First-principles data

## clean Al(111), Xe atom (no bond to the surface) of reacted XeF2 (split into Xe (with no bond to the surface) and 2 × F (on Al)), at a coverage of 0.91/nm²
r2SCAN ΔSCF on r2SCAN+rVV10 geometries results
remark: its lab check passed, but had no case like this; other products may be lower
Xe 3d5/2 binding energy (referenced to the Fermi level, calibrated to one measured line): 670.25 eV

## amorphous In-Zn oxide (In:Zn = 1:1), Zn atom (bonded to 4 O; 2.78 Å from the defect) at interstitial H (charge -1; as a hydroxyl; nearest metals Zn at 2.5 Å, In at 2.6 Å, In at 2.8 Å, Zn at 2.8 Å and In at 3.5 Å)
HSE06 on r2SCAN geometries results
remark: such values missed their lab check; a learned potential made the glass; it may ionize in a larger cell; metals trap two of the electrons, and in HSE06 such forms are almost never as stable as charge +1; includes a lasting rearrangement of the glass
⁶⁷Zn quadrupolar coupling constant C_Q: -23.7 MHz

## clean 2×1-reconstructed Si(001) surface, band of the Si-H stretch of SiH bonded to three Si (one mode per cell) at the reacting site after the step SnH4(g) → SnH3* + H* (at neighbouring atoms of two dimers in one row (bare Si and bare Ge)), 2.4 nm² supercell
PBEsol results
remark: the product may have lower forms
harmonic frequency: 2103 cm^-1

## tungsten on the zinc site with added hydrogen near the interface of a-HfO2 on a-InGaZn4O7, in the amorphous HfO2, 0.3 Å away from interface 1
HSE06 results
remark: one site in one model; one charge is only metastable; the glass itself may hold the carrier; the passivant doesn't stay bonded at the defect; includes a wider rearrangement of the stack; its depth differs with its charge; this method missed its lab check
(+4/+1) charge transition level above the VBM of amorphous InGaZn4O7: 3.40 eV

## RhF* on Zn-precovered Rh(111), 11.9 Zn nm⁻², 1.01 nm² surface supercell
rev-vdW-DF2 results
total net Bader charge summed over the adsorbate atoms: -0.73 e
Δφ on adsorption: 0.36 eV
highest unscaled harmonic adsorbate frequency ω_max: 366 cm^-1

## amorphous Si3N4 with 4.3 NH2 and 4.3 NH per nm², etch step (*N)2SiF2 + HCl(g) → (*N)SiClF2 + *NH (HCl breaking the Si-N back bond; once the site has reacted with 1 HF), at the Si that starts bonded to F at 1.59, F at 1.60, N at 1.71 and N at 1.73 Å, whose 1.71 Å bond breaks, 1.16 nm² cell
rev-vdW-DF2//r2SCAN+rVV10 results
remark: not checked against measurements; one patch of a glass that a learned potential made; one site of one small amorphous model; the surface is metastable, as it has a lower form
energy of reaction from isolated reactants to product at the most favorable site sampled: -0.86 eV

## TaI5* → TaI4* + I* elementary reaction on Si-terminated TaSi2 ((10-12) facet) with an I precoverage of 6.5 per nm², 1.53 nm² surface supercell
r2SCAN+rVV10//rev-vdW-DF2 results
remark: the same calculation in rev-vdW-DF2 missed its lab check on clean surfaces' barriers; the surface itself rearranges; an adsorbed state may be short-lived; it may split as it lands; the search may have missed a lower arrangement of the layer; the barrier may be too low, as DFT didn't follow the whole path
forward activation barrier from the adsorbed reactant: 1.37 eV

## o-hafnia (Pca2_1), O vacancy next to Hf-site Ti, charge -2, spin 1, on the O site with 4 Hf at a mean 2.18 Å, about C1 symmetry, nucleus: Hf with 6 O at 2.06 to 2.22 Å, 3.21 Å from the atom with the most spin
r2SCAN on HSE06 geometries results
remark: the electron may be partly the host's own
integrated spin magnetization in the atom's Voronoi volume: 0.042 electrons

## amorphous phase of In-Ga-Zn-O with 5:1:3 cation stoichiometry, O atom (bonded to 2 In and 2 Zn at 2.01 to 2.23 Å), pristine, quenched model 5
LAK on r2SCAN geometries results
remark: such values missed their lab check; a learned potential made the glass
¹⁷O quadrupole coupling constant (C_Q): 2.72 MHz

## clean Pt(111), adsorbed product of the step AlMe2* → AlMe* + Me* (earlier: AlMe3 monomer dissociates at its bond to Me), at a coverage of 0.94/nm²
r2SCAN on r2SCAN+rVV10 geometries results
remark: one Me had left the Al atom beforehand, which the equation doesn't show; the program warned about the relaxation's electronic state; the product may have lower forms
Φ (with adsorbate): 5.13 eV

## C-type dysprosia, Mo interstitial defect
r2SCAN with HSE06 band edges results
remark: a lower state may be missing; less sure for a partly filled d or f shell; an unsure finite-size correction; a charge may not be stable; the host's gap may be too narrow
transition level ε(+3/+2) measured from the VBM: 2.92 eV
transition level ε(+3/+2) measured down from the CBM: 2.54 eV

## non-crystalline Ga-Zn oxide of metal composition Ga:Zn = 1:1, O atom (bonded to 1 Ga and 3 Zn at 1.89 to 2.02 Å), pristine, quenched model 8
LAK on r2SCAN geometries results
remark: such values missed their lab check; a learned potential made the glass
¹⁷O quadrupole coupling constant (C_Q): -2.55 MHz

## monoclinic ZrO2, space group P21/c, with Sr on 6.25% and Ta on 12.5% of cation sites, fully relaxed, single Zr26Ta4Sr2O64 SQS
r2SCAN results
remark: not checked against measurements
relative energy with respect to the ferroelectric Pca2_1 phase: -55.5 meV per formula unit

## the aqueous equilibrium [WO3(OH)]⁻ + C6H6O3 ⇌ [WO2(C6H5O3)(OH)2]⁻, ligand, in any protonation state: maltolate
LC-ωPBE-D3(BJ)/SMD//B3LYP-D4 with no outer waters results
remark: not checked against measurements, and ωB97M-V/SMD's mean absolute error on binding constants is 9.3 log units
logarithmic equilibrium constant log K at 25 °C: 2.9

## N on O's site with added H near the interface of amorphous Al2O3 on amorphous InGa3Zn2O8, 0.2 Å into the amorphous InGa3Zn2O8 from interface 1
HSE06 results
remark: one site in one model; includes a wider rearrangement of the stack; the passivant doesn't stay bonded at the defect; not checked against measurements
E_bind of H (isolated-atom reference, positive = stable against loss of the atom), same charge +2 with and without the atom: 3.16 eV

## substrate-free Hf0.5Zr0.5O2 film with a thickness of 8 cation layers, cut parallel to the (011) plane of the polar Pca21 crystal, polarization along the c axis, alternating Hf/Zr layers, bare surfaces
HSE06 on r2SCAN+rVV10 geometries results
remark: not checked against measurements; it may have no barrier to the lower form; only metastable
vacuum level on the side the polarization points toward minus that on the opposite side: -1.86 eV

## beta-gallium(III) oxide (C2/m), Ga-site Sn next to O-site C, charge -1, O position with CN 4 and d(O–Ga) = 1.87–2.07 Å, plus Ga position with CN 6 and d(Ga–O) = 1.94–2.07 Å
r2SCAN results
Bader partial charge q on one oxygen atom lying 2.2 Å from the defect center: -1.31 e
Bader partial charge q on one gallium atom lying 2.3 Å from the defect center: 1.82 e
Bader partial charge q on one oxygen atom lying 2.3 Å from the defect center: -1.33 e
Bader partial charge q on one gallium atom lying 2.4 Å from the defect center: 1.77 e
Bader partial charge q on one oxygen atom lying 2.4 Å from the defect center: -1.31 e
Bader partial charge q on one gallium atom lying 2.5 Å from the defect center: 1.68 e

## α-quartz silicon dioxide (P3_221), Na interstitial defect next to Si-site Ge, total magnetization (μB): 0 for q = +1, 1 for q = 0, metastable minimum for q = +1
HSE06 results
remark: one charge is never the lowest (negative U); from an extrapolated curve; such values missed their lab check
reorganization energy in charge state 0, from the optimized geometry of charge state +1: 2.46 eV

## In4AsP3 (P-43m), Bi on P's site, an ordered alloy
HSE06 results
only stable charge state: 0.00 e

## polar orthorhombic ZrO2 (space group 29) with cation-site Sr at 6.25% and compensating O vacancies on 3.12% of the O sublattice, (111)-oriented film at -2% biaxial strain, single Zr30Sr2O62 special quasirandom structure, lowest unconstrained polarization-switching path found for 32 formula units
HSE06 on r2SCAN+rVV10 geometries results
remark: not checked against measurements; the path passes a structure below both polar states
transition-state energy for polarization switching, relative to the initial polar state: 23.8 meV per formula unit

## amorphous In-Zn oxide (In:Zn = 1:5), metal atom (of those within 4 Å) whose 1s level changes most at an O vacancy (charge +2)
HSE06 ΔSCF on r2SCAN geometries results
remark: not checked against measurements; a learned potential made the glass; some sites aren't minima in HSE06; some sites include a lasting rearrangement of the glass
dispersion (1 s.d.) of zinc 2p core-level shifts among the 24 such sites occupied by zinc: 0.34 eV

## amorphous phase of In-Ga-Zn-O with 3:1:1 cation stoichiometry, O atom (neighbours Ga at 1.84 Å (which has 4 O), In at 2.17 Å (6 O), In at 2.19 Å (6 O)), defect-free, melt-quenched sample 8, broadened by 1 eV, energy scale aligned to the experimental peak of ZnO
r2SCAN with half a core hole results
remark: not checked against measurements; a learned potential made the glass
O K-edge XAS peak cross-section (1st of 2 peaks): 1.15 Mb
oxygen K-edge photoabsorption cross section at peak 2 of 2: 1.09 Mb

## wurtzite aluminum nitride, Al-site Zr next to N-site C, charge +1, spin 1/2, about C3v symmetry, nucleus: Al with 4 N at 1.88 to 1.96 Å, 7.04 Å from the atom with the most spin
PBEsol on HSE06 geometries results
remark: the isotropic part lacks core polarization
a_iso(²⁷Al): 0.90 MHz
²⁷Al anisotropic hyperfine constant b (A∥ = a + 2b): 0.50 MHz

## copper (Fm-3m), Ir_Cu + C_i defect complex, 108-site cell, d_pair = 3.16 Å, 3 host neighbors in common, CN(C–Cu) = 6
r2SCAN results
remark: not checked against measurements
binding energy Eb (positive values indicate an attractive interaction): -0.101 eV